First-principles data

Na2I3Br6 (space group C2/c) by r2SCAN+rVV10 → computed band gap 0.00 eV
C$_9$H$_{12}$N$_6$O$_5$ (space group P-1) by HSE06 → computed band gap 3.33 eV
C$_{18}$H$_{14}$Te (space group C2/c) by HSE06 → computed band gap 3.26 eV
Rb$_2$HgCl$_4$ (space group P2$_1$/m) by HSE06 → computed band gap 4.08 eV